First-principles data

Calculations on Hg<sub>2</sub>SnGeP<sub>4</sub> (space group I-4) with MACE-MPA-0 (machine-learned potential) yield a formation energy from the elements of 0.04 eV atom⁻¹.